formula; theory; remark; result
KTa0.75Sb0.25O3/Sr0.5Ca0.5SnO3 interface, (001) orientation, at the in-plane lattice constant of SrTiO3; a dielectric-dependent hybrid + SOC; this method failed a lab check: barrier for electrons; conduction band offset (Sr0.5Ca0.5SnO3 relative to KTa0.75Sb0.25O3) 0.576 eV
In0.5Ga0.5As0.625Sb0.375/GaSb interface, (001) orientation, at the in-plane lattice constant of GaSb; HSE06 + SOC; -; "conduction band offset (GaSb relative to In0.5Ga0.5As0.625Sb0.375) 0.622 eV; valence band offset (In0.5Ga0.5As0.625Sb0.375 relative to GaSb) -0.249 eV; theoretical band gap E_g of In0.5Ga0.5As0.625Sb0.375 0.216 eV; theoretical band gap E_g of GaSb 0.589 eV"
In0.5Al0.5As0.9375Sb0.0625/In0.4375Ga0.5625As0.9375Sb0.0625 on In0.625Ga0.375As(001); HSE06 + SOC; -; "conduction band offset (In0.4375Ga0.5625As0.9375Sb0.0625 relative to In0.5Al0.5As0.9375Sb0.0625) -0.485 eV; valence band offset (In0.5Al0.5As0.9375Sb0.0625 relative to In0.4375Ga0.5625As0.9375Sb0.0625) -0.277 eV; theoretical band gap E_g of In0.5Al0.5As0.9375Sb0.0625 1.229 eV; theoretical band gap E_g of In0.4375Ga0.5625As0.9375Sb0.0625 0.467 eV"
Hg0.375Zn0.625S0.875Se0.125/Hg0.1875Zn0.5Mg0.3125S interface, (001) orientation, at the in-plane lattice constant of GaAs; HSE06 + SOC; -; "conduction band offset (Hg0.1875Zn0.5Mg0.3125S relative to Hg0.375Zn0.625S0.875Se0.125) 0.475 eV; valence band offset (Hg0.375Zn0.625S0.875Se0.125 relative to Hg0.1875Zn0.5Mg0.3125S) 0.456 eV; theoretical band gap E_g of Hg0.375Zn0.625S0.875Se0.125 1.731 eV; theoretical band gap E_g of Hg0.1875Zn0.5Mg0.3125S 2.662 eV"